compound, space group, case, functional, remark, result
"Ge(100)-(2×1), with one OH and one H on each dimer, and every OH on the same side of the row", -, "O atom (bonded to 2 Ge of the surface) of reacted N2O (split into N2 (with no bond to the surface) and O (on Ge)), coverage 0.78 per nm²", HSE06 ΔSCF on r2SCAN+rVV10 geometries, other products may be lower, "core-level O 1s binding energy (from the vacuum level of the adsorbate-free surface, calibrated to one measured line) 534.84 eV"
niobium nitride, P-6m2, "K diffusion via vacancies, at a Nb lattice site with a paired Nb vacancy, rich limits bounded by the pure elements or by spontaneously forming vacancies, no competing compounds included", PBEsol on r2SCAN geometries, the same calculation in r2SCAN missed its lab check; a structure wasn't relaxed in its final electronic state; diffusion in real samples may be far faster, activation energy of diffusion with equilibrium vacancies (Nb-rich) 6.05 eV; activation energy of diffusion with equilibrium vacancies (N-rich) 3.39 eV
an O vacancy near the interface of amorphous ZrO2 on amorphous SiO2, -, "4.7 Å into the amorphous ZrO2 from interface 2, at a site bonded to 2 Zr", HSE06, one site in one model, "net spin moment (charge state 0) 0.00 μB; shortest distance across the vacancy, Zr-Zr (charge state 0) 3.89 Å"
clean InP(001) (2×4) surface reconstructed with mixed dimers, -, "reaction SbH3(g) → SbH2* + H* (dissociative adsorption; SbH2 goes to the In atom and H to the P atom) at the two atoms of one dimer (bare In and bare P), simulation cell of area 2.77 nm²", rev-vdW-DF2//r2SCAN+rVV10, r2SCAN+rVV10 missed its lab check on barriers, activation barrier (from the adsorbed state) 0.71 eV; transition-state energy (relative to the separated reactants) 0.23 eV; reverse barrier 1.36 eV